DFT results

[r2SCAN meta-GGA] monoclinic Pb4AsI5 (C2/m, monoclinic): mean electron mass = 0.21 electron masses